We ran r²SCAN on FeRh2Zn in P4/mmm and found that its shear modulus is 96.1 GPa, its E-modulus is 250 GPa, its Poisson ratio is 0.30, its calculated density is 10.2 g/cm3, its K is 208 GPa and its universal elastic anisotropy index is 0.36.
When CuGa5S8 in C2 is calculated with r²SCAN, the c-axis electron effective mass is 0.21 m₀, the electron mass parallel to the b-axis is 0.31 m₀ and the a-axis electron effective mass is 0.32 m₀.